Co(CO) adsorbed on Co(0001)
functional: rev-vdW-DF2
Bader charge on the adsorbate (net): -0.35 e
ΔΦ_ads at an area of 0.85 nm² per adsorbate: -0.15 eV
highest harmonic vibrational frequency of the adsorbate: 1434 cm-1

AlMe2Cl adsorbed on diamond(100)-(2×1), with one H on each dimer atom, non-dissociative adsorption, θ = 0.99 nm⁻²
functional: r2SCAN+rVV10
Bader charge on the adsorbate (net, positive for electron loss): -0.01 e
adsorption-induced vacuum level shift: 0.18 eV

NH2 adsorbed on aminated monoclinic HfO2(001), with 3.8 bridging NH2 and 3.8 bridging OH per nm², non-dissociative adsorption, θ = 0.95 nm⁻²
functional: r2SCAN+rVV10
remark: the surface is metastable, as it has a lower form
Bader charge on the adsorbate (net, positive for electron loss): -0.18 e
adsorption-induced vacuum level shift: -0.46 eV
magnitude of the net Hirshfeld spin moment on the adsorbate: 0.66 μ_B

CO₂ adsorbed on Ru(0001) already carrying 5.9 O adatoms per square nanometre, supercell area of 1.02 nm²
functional: rev-vdW-DF2
Bader charge on the adsorbate (net): 0.00 e
work function change upon adsorption, ΔΦ: -0.33 eV
highest harmonic vibrational frequency of the adsorbate: 2325 cm-1

Si(nPr)Cl3 adsorbed on bare α-MoO3(010), non-dissociative adsorption, θ = 0.77 nm⁻²
functional: r2SCAN+rVV10
Bader charge on the adsorbate (net, positive for electron loss): 0.04 e
adsorption-induced vacuum level shift: -0.09 eV

Si2Cl6 adsorbed on amorphous SiO2 with 4.1 OH per nm², coverage 0.69 per nm², intact
functional: r2SCAN+rVV10
remark: one small patch, and a learned potential made the glass; the surface is metastable, as it has a lower form; some Bader basins are ill defined
Bader charge on the adsorbate (net, positive for electron loss): 0.04 e

MoOCl₄ adsorbed on Mo(321) already carrying 10.8 O adatoms per square nanometre, supercell area of 1.11 nm²
functional: rev-vdW-DF2
remark: the layer rearranges into a higher form than its reference, and a lower one may exist; it may split as it lands
Bader charge on the adsorbate (net): -1.72 e
work function change upon adsorption, ΔΦ: 0.78 eV
highest harmonic vibrational frequency of the adsorbate: 522 cm-1

SiHI/C49-TiSi₂(021) (Si-terminated, a < c < b)
functional: rev-vdW-DF2
Bader charge on the adsorbate (net): -0.06 e
ΔΦ_ads at an area of 1.36 nm² per adsorbate: -0.02 eV
highest harmonic vibrational frequency of the adsorbate: 2100 cm-1

CH₂CCCHCHCHCO(ads) on Rh(211)
functional: rev-vdW-DF2
Bader charge on the adsorbate (net): -0.81 e
ΔΦ_ads at an area of 1.07 nm² per adsorbate: -0.46 eV
highest harmonic vibrational frequency of the adsorbate: 3066 cm-1

IrCp(CO) adsorbed on Ir(111)
functional: rev-vdW-DF2
Bader charge on the adsorbate (net): 0.16 e
ΔΦ_ads at an area of 1.03 nm² per adsorbate: -1.28 eV
highest harmonic vibrational frequency of the adsorbate: 3164 cm-1

CH₂NCH on a NiSi(010) surface terminated by both Ni and Si atoms (indexed with b < a < c)
functional: rev-vdW-DF2
Bader charge on the adsorbate (net): -1.76 e
ΔΦ_ads at an area of 1.16 nm² per adsorbate: -0.41 eV
highest harmonic vibrational frequency of the adsorbate: 3006 cm-1

hexane adsorbed on hydroxylated α-Al2O3(0001), with 15.3 bridging OH per nm², coverage 0.73 per nm², intact
functional: r2SCAN+rVV10
Bader charge on the adsorbate (net, positive for electron loss): 0.00 e
adsorption-induced vacuum level shift: -0.01 eV

CH₂ on Al-terminated theta-phase CuAl₂(001) with a preadsorbed CH₃ density of 8.2 × 10¹⁴ cm⁻², supercell area of 1.46 nm²
functional: rev-vdW-DF2
remark: the surface itself rearranges; the layer rearranges into a higher form than its reference, and a lower one may exist
Bader charge on the adsorbate (net): -1.40 e
work function change upon adsorption, ΔΦ: 0.06 eV
highest harmonic vibrational frequency of the adsorbate: 3082 cm-1

CH₂/anatase-TiO₂(101), clean surface, non-dissociative adsorption, θ = 0.86 nm⁻²
functional: r2SCAN+rVV10
Bader charge on the adsorbate (net, positive for electron loss): 0.34 e
adsorption-induced vacuum level shift: -0.29 eV
magnitude of the net Hirshfeld spin moment on the adsorbate: 0.00 μ_B

W((CH3)3CN)2(CH3NCH2)(N(CH3)2) adsorbed on W(110)
functional: rev-vdW-DF2
Bader charge on the adsorbate (net): -1.61 e
ΔΦ_ads at an area of 1.78 nm² per adsorbate: -1.29 eV
highest harmonic vibrational frequency of the adsorbate: 3077 cm-1

SiCH3 adsorbed on Si-terminated CoSi2(111) precovered with 16.1 Si per nm², 1.12 nm² cell
functional: rev-vdW-DF2
Bader charge on the adsorbate (net): 0.27 e
work function change upon adsorption, ΔΦ: -0.76 eV
highest harmonic vibrational frequency of the adsorbate: 3026 cm-1

RuI adsorbate on Ru/Si-terminated RuSi(110) in the CsCl structure
functional: rev-vdW-DF2
Bader charge on the adsorbate (net): -0.73 e
ΔΦ_ads at an area of 0.97 nm² per adsorbate: -0.08 eV
highest harmonic vibrational frequency of the adsorbate: 200 cm-1

Al(CH₃)₃ adsorbed on a NiAl(110) surface terminated by aluminum and nickel and already carrying 3.7 cyclopentadienyl ligands per square nanometer, supercell area of 1.64 nm²
functional: rev-vdW-DF2
remark: it may split as it lands
Bader charge on the adsorbate (net): -0.01 e
work function change upon adsorption, ΔΦ: 0.41 eV
highest harmonic vibrational frequency of the adsorbate: 2993 cm-1

PF₂ on Ni-terminated delta-Ni₂Si(100) (axes b < a < c)
functional: rev-vdW-DF2
Bader charge on the adsorbate (net): -0.14 e
ΔΦ_ads at an area of 1.05 nm² per adsorbate: 0.51 eV
highest harmonic vibrational frequency of the adsorbate: 768 cm-1

adsorbed MoO on tetragonal MoSi₂(112) (Si termination, Si precoverage 16.9 nm⁻²), supercell area of 1.24 nm²
functional: rev-vdW-DF2
remark: the surface itself rearranges; the layer rearranges into a lower form than its reference; the layer has a lower arrangement that the search missed
Bader charge on the adsorbate (net): -0.83 e
work function change upon adsorption, ΔΦ: 0.01 eV
highest harmonic vibrational frequency of the adsorbate: 632 cm-1

AlCpCl adsorbed on Al-terminated γ-TiAl(110)
functional: rev-vdW-DF2
remark: some starts fell apart, so it may be short-lived
Bader charge on the adsorbate (net): -0.80 e
ΔΦ_ads at an area of 1.37 nm² per adsorbate: -0.13 eV
highest harmonic vibrational frequency of the adsorbate: 3138 cm-1

CH₂NCH adsorbed on the N-terminated (101̄1) surface of ε-TaN
functional: rev-vdW-DF2
Bader charge on the adsorbate (net): -1.46 e
ΔΦ_ads at an area of 1.12 nm² per adsorbate: 0.04 eV
highest harmonic vibrational frequency of the adsorbate: 3041 cm-1

CH3NC(CH3)NCH adsorbed on Al/Rh-terminated RhAl(110)
functional: rev-vdW-DF2
Bader charge on the adsorbate (net): -0.97 e
ΔΦ_ads at an area of 1.01 nm² per adsorbate: -1.47 eV
highest harmonic vibrational frequency of the adsorbate: 3064 cm-1

SiMe4 adsorbed on bare β-Ga2O3(010), non-dissociative adsorption, θ = 0.73 nm⁻²
functional: r2SCAN+rVV10
remark: the surface is metastable, as it has a lower form
Bader charge on the adsorbate (net, positive for electron loss): 0.12 e
adsorption-induced vacuum level shift: -0.81 eV